Computed values

interstitial H near the interface of Si3N4 on the polar faces of Al0.25Ga0.75N, 1.4 Å into the amorphous Si3N4 from interface 1, the metal face, (0001), of Al0.25Ga0.75N against Si3N4, bonded to 1 N at charge +1, bonded to 1 Si at charge -1 by r2SCAN meta-GGA (remark: one site in one model; one charge is only metastable; the H stays a proton, with its electrons on the stack's own atoms; the same calculation in HSE06 missed its lab check) => E(+1/0) − EV, with EV of Al0.25Ga0.75N 3.31 eV
nitrogen vacancy near the Al2O3/Al0.25Ga0.75N(0001) interface, 4.0 Å into Al0.25Ga0.75N from interface 1, Ga face (0001) of Al0.25Ga0.75N against Al2O3, site bonded to 2 Al + 2 Ga by TASK (remark: one site in one model; a metastable level in HSE06; the same calculation in HSE06 missed its lab check) => E(+3/+2) − EV, with EV of Al0.25Ga0.75N 0.07 eV